First-principles data

Crystal; Symmetry; System; Method; Remark; Result
V7Ag; I4/mmm; -; RPA@r2SCAN; -; formation energy 0.11 eV/atom
Be8ZrTa3; Fmmm; -; r²SCAN; -; elastic Debye temperature θD 591.9 K
V2CrRuN4; P3m1; -; PBEsol; -; volume 8.5 Å^3/atom
Sc4PdAu2Ga; R-3m; -; r2SCAN-L; -; formation energy -0.74 eV/atom
YFeB; P4/nmm; at 16 GPa; PBEsol; -; volume 12.7 Å^3/atom
TiNb2Ru4Al; R3m; R3m order with 25% unlike pairs; SG4; doubtful: it includes the strain energy of another functional's geometry; formation energy -0.54 eV/atom
CBrAs; R3m; -; TASK; -; directional harmonic mean hole mass ⟨1/mh*⟩⁻¹ 1.685 m0
BaAl2S4; I422; -; PBEsol; -; min. optical phonon freq. at Γ (imag. as negative) 45.62 cm⁻¹
Al6P4SbAs; C222; -; evGW@r2SCAN; -; theoretical E_gap 2.05 eV
Ti2NbWCo4Al4; Cm; -; r²SCAN; -; mean bond length between the W site and its 12 nearest neighbours 2.753 Å
FePt2Ni; P4/mmm; -0.75% biaxial strain in the (001) plane; LDA (VWN); -; magnetic moment per atom 1.14 μB per atom
Na2HfTaO6; P4/mmm; -; PBEsol; -; "density ρ 6.411 g/cm³; mean nearest-neighbour (NN) spacing 2.152 Å; a 5.684 Å; c-axis lattice parameter 4.019 Å; mean bond length between the Na site and its 12 nearest neighbours 2.842 Å"
C4H12CuN2O4; P21/c; -; r2SCAN+D3(BJ); doubtful; directional harmonic mean hole mass ⟨1/mh*⟩⁻¹ 5.021 m0
InGaSSe; Pmn21; -2% biaxial strain in the (001) plane; GW (G0W0 from PBEsol); -; theoretical E_gap 2.04 eV
K2PdCu2Cl8; C2/m; -; PBEsol; -; maximum local spin moment 0.473 Bohr magnetons
high quartz (SiO2); -; -1.6% uniaxial strain along [0001]; r²SCAN; doubtful; directional harmonic mean hole mass ⟨1/mh*⟩⁻¹ 2.404 m0